First-principles data

## gas-phase reaction BBr$_3$ + CH$_3$SH → BBr$_2$SCH$_3$ + HBr
ωB97X-D3(BJ) results
d(B-Br) for the reacting bond of reactant 1: 1.89 Å
Mayer bond order of the reacting B-Br bond in the first reactant: 1.38
Hirshfeld atomic charge on boron in reactant 1: 0.09 e
length of the reacting H–S bond in the second reactant: 1.34 Å
Mayer bond order (MBO) of the reactive H–S bond in the second reactant: 0.98

## wurtzite GaN (P63mc), interstitial Cl, charge +1, no free-carrier scattering, 1e20 defects/cm³, averaged over directions
HSE06 (partly with r2SCAN force constants) + T-matrix and Boltzmann transport results
remark: the same calculation in r2SCAN missed its lab check on dopants that give free carriers; the defect's scattering is probably a little low; rough, as a distortion around the defect is nearly unstable
lattice thermal conductivity (T = 300 K, boundary mean free path Λ$_b$ = 20 nm): 15.2 W/m-K
lattice thermal conductivity (T = 300 K, boundary mean free path Λ$_b$ = 100 nm): 30.0 W/m-K
lattice thermal conductivity (T = 300 K, boundary mean free path Λ$_b$ = 1000 nm): 45.1 W/m-K

## β-Ga2O3 (C2/m), Si on Ga's site next to Zn on Ga's site, charge +1, spin 1/2, on the Ga site with 4 O at a mean 1.84 Å and the Ga site with 4 O at a mean 1.84 Å, about C1 symmetry, nucleus: Ga with 4 O at 1.81 to 1.91 Å, 1.91 Å from the atom with the most spin
HSE results
remark: the isotropic part lacks core polarization
⁶⁹Ga principal hyperfine coupling constant (smallest in magnitude): -65.0 MHz
middle principal value of A(⁶⁹Ga) by magnitude: -66.7 MHz
largest-magnitude principal value of the ⁶⁹Ga hyperfine tensor: -68.8 MHz

## single Nb atom on free-standing monolayer 1H-MoTe$_2$ with a single Mo vacancy
HSE06+rVV10 on r2SCAN+rVV10 geometries results
remark: the same calculation in r2SCAN+rVV10 missed its lab check
binding strength at the deepest site, measured from the isolated atom (positive if bound): 11.49 eV
E$_{TS}$ (through-sheet penetration, free atom = 0): -4.24 eV
ΔE at the most stable site, relative to an adatom on the defect-free sheet: -9.18 eV
energy relative to an adatom on the pristine sheet at the transition state for passing through: -1.94 eV

## H⁺ release from [Ru(C$_3$H$_4$N$_2$)$_2$(H$_2$O)$_4$]³⁺ to form [Ru(C$_3$H$_4$N$_2$)$_2$(OH)(H$_2$O)$_3$]²⁺ in aqueous solution, ligand, in any protonation state: imidazole
r2SCAN-D4/SMD//B3LYP-D4 with 12 explicit outer waters results
remark: the same calculation in ωB97M-V/SMD missed its lab check; the method's mean absolute error on like measurements is 2.6 log units
−log K$_a$ at 25 °C: -1.5

## amorphous In-Ga-Zn oxide (In:Ga:Zn = 1:1:2), O atom (bonded to 1 In, 1 Ga and 2 Zn; 2.77 Å from the defect) at an O vacancy holding two H (charge 0; as two H on metals; the missing O was bonded to 1 Ga and 2 Zn; nearest metals Ga at 1.9 Å, Zn at 1.9 Å, Zn at 2.1 Å, Zn at 3.1 Å and Ga at 3.3 Å)
r²SCAN results
remark: not checked against measurements; a learned potential made the glass; with the core hole its sign may differ
initial-state contribution to the O 1s binding energy shift from the average over O atoms in the defect-free film: -0.26 eV
initial-state ΔBE(O 1s) vs. the same atom without the defect: -0.16 eV

## an extra O atom in amorphous Ta39Al14N47, in one cell, at the most stable site, with nearby atoms Al 1.74, Ta 2.12, Ta 2.16 Å away, without zero-point energy
RPBE on rescaled r2SCAN geometries results
remark: not checked against measurements; a most stable site has a host atom moved to another place, and a lower one may have been missed; a learned potential made the glass
lowest site solution energy per atom referenced to gaseous O$_2$ in its triplet state: -4.04 eV

## amorphous oxide with a metal composition of In:Ga:Zn = 3:2:1, O atom (bonded to 1 In, 1 Ga and 1 Zn; to 1 In, 1 Ga and 2 Zn without the defect; 2.78 Å from the defect) at an O vacancy holding one H (charge -1; as H on metal; the missing O was bonded to 1 In, 2 Ga and 1 Zn; nearest metals Ga at 1.8 Å, Ga at 2.2 Å, In at 2.5 Å, Ga at 3.0 Å and Zn at 3.2 Å)
r²SCAN results
remark: such values missed their lab check; a learned potential made the glass; it may ionize in a larger cell; metals trap two of the electrons, and in HSE06 such forms are almost never as stable as charge +1; includes a lasting rearrangement of the glass
¹⁷O quadrupole coupling constant (C_Q): 4.15 MHz
electric field gradient asymmetry parameter: 0.39